DFT results

Crystal & System & Method & Remark & Average chain tilt angle with respect to the surface normal [°] \\
\hline
adsorbate-free Ru(0001) surface & ordered monolayer of the carboxylic acid C12H24O3 (R-COOH → RCOO* + ½ H2, R = 11-hydroxyundecyl), 2-molecule cell, 4.54 molecules/nm² & rev-vdW-DF2 & this kind of calculation missed its lab check; such tilts were far too large & 40.5 \\
pristine (0001) face of the α polymorph of Al2O3 & ordered monolayer of the phosphonic acid C12H24F3O3P (R-PO(OH)2 → RPO3H* + H*, R = 12,12,12-trifluorododecyl, H* on a surface anion), 3-molecule cell, 3.83 molecules/nm² & rev-vdW-DF2 & this kind of calculation missed its lab check; such tilts were far too large; includes a rearrangement of the surface & 45.3 \\